Crystal; Symmetry; Case; Method; Remark; Result
SnOS; P213; +2% uniaxial strain along [110]; DFT-PBE; -; "energy relative to the unstrained structure 0.727 meV per atom; axial stress under uniaxial loading (tensile positive) 0.668 GPa"
C; R-3; -; DFT-r2SCAN; -; energy relative to the diamond cubic phase 862.5 meV per atom
zinc blende boron phosphide; F-43m; +2.25% equibiaxial strain in (001); PET-OMat-S (machine-learned potential); -; "energy relative to the unstrained structure 12.33 meV per atom; mean in-plane stress (negative in compression) 7.305 GPa"
Cs2HfI6; Fm-3m; +2% biaxial strain in the (110) plane; DFT-PBEsol; -; "density 5.084 g cm⁻³; mean distance to the closest neighbouring atom 3.099 angstrom; shortest Hf nearest-neighbour distance 2.830 angstrom; longest center-to-vertex distance in the Hf coordination polyhedron 2.838 angstrom; out-of-plane strain normal to (110) -1.016 %"
GeSi2O6; C2; -1.6% equibiaxial strain in (001); DFT-PBEsol; -; computed band gap 4.73 eV
Mg2SnCdSe4; P4/mmm; -; AM05; -; N(E) within ~0.2 eV of EF 0.107 states/eV per atom
SnZrS2Se2; -; 2D form; WC; -; computed band gap 0.00 eV
ZrSi3O8; P3m1; -; DFT (LDA); doubtful: it includes the strain energy of another functional's geometry; formation enthalpy -3.07 eV/atom